According to DFT (PBEsol), a neutral Mo interstitial in MoVTa2C2 (#156) (pure-element reservoirs, 24-atom supercell) has a formation energy of 5.62 eV.